We ran r²SCAN on the (10-11) surface of Co2Cu2Al [R-3m] (6.6 Å film) and found that its magnetic moment is 0.62 μB/atom.
We ran PET-OMat-S (machine-learned potential) on Ni2CuAl2 [R3m] and found that its elastic modulus C44 is 56.24 GPa, its Poisson's ratio (Voigt–Reuss–Hill average) is 0.322, its longitudinal acoustic velocity (polycrystalline average) is 5.736 km s⁻¹, its isotropic aggregate V_S is 2.938 km s⁻¹ and its Debye characteristic temperature from elastic data is 422.5 K.
We ran SevenNet-l3i5 (machine-learned potential) on Cd-site Ga (site 2 of 5) in Cd5S8Zn3 [P3m1, No. 156] (1 in 15) and found that its substitutional energy is -0.15 eV.
When Co3Pt [I4/mmm, No. 139] is calculated with HSE06, the magnetic moment is 1.58 μB/atom.
When Fe3MnNi (11-20) [R3m, No. 160] (7.3 Å film) is calculated with MEAM (force field), the surface energy γ is 2.10 J m⁻².
We ran LDA on HfNi2Si2Ti (11-20) [R3m, No. 160] (4.0 Å film) and found that its electron affinity χ is 4.08 eV.
When Ni substituting for Rh in RhPtCu6 [P4/mmm] (1 in 4) is calculated with r²SCAN, the substitutional energy is 0.06 eV.
We ran HLE17 on Al-site Pb in chalcopyrite AlCuTe2 (1 in 8) and found that its calculated max. energy gap near E_F is 1.060 eV and its calculated HOMO-LUMO energy gap ΔE_HL is 0.000 eV. When undoped AlCuTe2 (chalcopyrite, I-42d) is measured, the band gap is 2.06 eV (300 K).
When Al4CuNiRu2 [I4mm, No. 107] is calculated with HSE12s, the calculated electronic band gap is 0.00 eV.
When a neutral O interstitial defect in LiRbTe [P4/nmm, No. 129] (48-atom cell) is calculated with HSE06, the calculated max. energy gap near E_F is 2.904 eV and the calculated HOMO-LUMO energy gap ΔE_HL is 2.904 eV.
When PtAgF6 [R-3] is calculated with r²SCAN, the a-axis lattice constant is 5.063 angstrom and the c is 14.69 angstrom.
When a neutral Hf-on-Sb antisite (next to 3 Hf and 3 Zr) in HfP2Sb2Zr3 [P3m1, No. 156] (32-atom cell, from the pure elements) is calculated with rev-vdW-DF2 (remark: doubtful: it includes the strain energy of another functional's geometry), the defect formation enthalpy ΔH_f is 4.27 eV.
When Ge2PdY [P21/m, No. 11] is calculated with r²SCAN, the a-axis lattice constant is 4.016 angstrom, the lattice parameter b is 4.286 angstrom and the c is 9.226 angstrom.
When Sn substituting for Ga in Sc6InGa [P4/mmm] (1 in 4) is calculated with r²SCAN, the mean density of states in a window of roughly ±0.4 eV centred on E_F is 1.394 states/eV per atom.
When GaLa4Zn3 (11-20) [R-3m, No. 166] (10.4 Å film) is calculated with r²SCAN, the electron work function is 2.85 eV.
When Au3Lu (100) [Pmmn, No. 59] (7.4 Å film) is calculated with r²SCAN (remark: doubtful), the mean density of states in a window of roughly ±0.2 eV centred on E_F is 0.350 states/eV per atom.
When Ca2Rh (101) [I4/mcm, No. 140] (11.5 Å film) is calculated with SOGGA, the mean density of states in a window of roughly ±0.2 eV centred on E_F is 0.639 states/eV per atom.
We ran vdW-DF2 on AlCu5Ni6 [Immm, No. 71] (remark: doubtful: it includes the strain energy of another functional's geometry) and found that its formation energy from the elements is -0.02 eV/atom.
We ran r2SCAN+D3(BJ) on Hg substituting for In in In2Ga3As4Sb [F222] (1 in 6) (remark: doubtful: it includes the strain energy of another functional's geometry) and found that its substitutional energy is 0.90 eV.
We ran r2SCAN+D3(BJ)-ATM on FH4Na5 (100) [C2/m, No. 12] (9.7 Å film) and found that its electron affinity χ is 1.79 eV.
We ran HSE06 on a neutral In interstitial in MgZr5In6 [P-1] (24-atom cell, from the pure elements) (remark: doubtful: it includes the strain energy of another functional's geometry) and found that its defect formation enthalpy ΔH_f is 2.33 eV.
When Pd-site Ni in AgCa4Pd [P4/mcc, No. 124] (1 in 4) is calculated with r2SCAN+rVV10, the mean density of states in a window of roughly ±0.4 eV centred on E_F is 0.649 states/eV per atom.
When Au-site Cu in Ag2AuSn [I-4m2, No. 119] (1 in 8) is calculated with HSE12s, the mean density of states in a window of roughly ±0.4 eV centred on E_F is 0.210 states/eV per atom.
We ran LDA on Sb-site S (next to 4 Ga) in Al2Ga3P3Sb2 [R3m, No. 160] (1 in 8) and found that its mean density of states in a window of roughly ±0.4 eV centred on E_F is 0.156 states/eV per atom.